{"compound": "wurtzite-kesterite CZSiS", "system": "(010) face", "method": "HSE06, as a correction to r²SCAN+rVV10", "ionisation energy by HSE06 [eV]": 6.08, "electron affinity by HSE06 [eV]": 2.97}
{"compound": "YAg3Te3", "space_group": "R-3", "method": "DD-r²SCANH with spin-orbit coupling", "theoretical band gap [eV]": 1.6}
{"compound": "Cu3NiO6", "space_group": "Cmmm", "system": "(241) face", "method": "r2SCAN meta-GGA", "remark": "perhaps lowered by a distortion", "surface energy [J/m²]": 1.0}
{"compound": "Ag8Cd4MnSn3Se12S4", "space_group": "Cm", "method": "r²SCAN+rVV10", "bulk modulus [GPa]": 54}
{"compound": "Zr4Si3Sb5", "space_group": "P-42m", "method": "r2SCAN meta-GGA", "formation energy [eV per atom]": -0.6}
{"compound": "Tc3Ni", "space_group": "P63/mmc", "method": "r2SCAN meta-GGA", "volume [Å³ per atom]": 13}
{"compound": "strontium metaniobate (SrNb2O6)", "space_group": "Pbcn", "system": "(310) face", "method": "r2SCAN meta-GGA", "surface energy [J/m²]": 1.0}
{"compound": "LiZnPS4", "space_group": "I-4", "method": "r²SCAN+rVV10", "bulk modulus [GPa]": 36}
{"compound": "AgAl31O48", "space_group": "R3", "method": "r2SCAN meta-GGA", "volume [Å³ per atom]": 9}
{"compound": "LaAgOSe", "space_group": "P4/nmm", "system": "neutral La vacancy", "method": "r2SCAN meta-GGA", "change of the net moment by a vacancy [μB]": 0.00}
{"compound": "MgSnAsP", "space_group": "I212121", "system": "(013) face", "method": "r2SCAN meta-GGA", "surface energy [J/m²]": 0.8}
{"compound": "Dy3Co3Cu", "space_group": "Cmcm", "method": "r2SCAN meta-GGA", "formation energy [eV per atom]": -0.2}